- ZnCdTe2 (space group P-4m2, no. 115), -3% equibiaxial strain in (001), other strain components zero: revTPSS electron effective mass m* 0.10 mₑ
- ZrHfBa2O6 (space group P4/mmm, no. 123): DFT-LDA electron effective mass m* 0.47 mₑ
- BiSbTe3, 2D form: DFT (PBE) electron effective mass m* 0.09 mₑ
- Al2GaInP4 (space group Cm, no. 8), biaxially strained by -3% in the (001) plane: DFT (PBEsol) electron effective mass m* 0.34 mₑ
- rock-salt KBr: optB88-vdW electron effective mass m* 0.38 mₑ [experimental value: electron mass = 0.7 m_e (polaron mass, cyclotron resonance)]
- Cd3SeTe2 (space group Imm2, no. 44), [010]–[100] shear strain: +3.6%: PBE+D3(BJ) electron effective mass m* 0.06 mₑ
- AlGa2P3 (space group I-4m2, no. 119): DFT-LDA (remark: doubtful) electron effective mass m* 0.35 mₑ
- MoSeTe, sheet: DFT (PBEsol) electron effective mass m* 0.61 mₑ
- Ag2K2SeTe (space group P4mm, no. 99): DFT (PBEsol) electron effective mass m* 0.12 mₑ
- AgLi4F5 (space group C2/m, no. 12), biaxially strained by +0.75% in the (001) plane: DFT (PBE) electron effective mass m* 1.01 mₑ
- Bi2YO4Cl (space group P4/mmm, no. 123): DFT (PBEsol) electron effective mass m* 0.25 mₑ
- Mg3SSeTe (space group P3m1, no. 156): rev-vdW-DF2 electron effective mass m* 0.21 mₑ